With LAK on r²SCAN geometries, we obtain for a Ga atom (bonded to 4 O; 3.46 Å from the defect) at an O vacancy holding one H (charge +1; as H on metal; the missing O was bonded to 2 In and 1 Zn; nearest metals Zn at 2.1 Å, In at 2.1 Å, In at 2.1 Å, Ga at 3.0 Å and Zn at 3.5 Å) in a-InGaZnO4 model prepared by cooling at 3 K/ps (remark: such values missed their lab check; a learned potential made the glass) a quadrupole coupling C_Q of ⁷¹Ga of 17.3 MHz.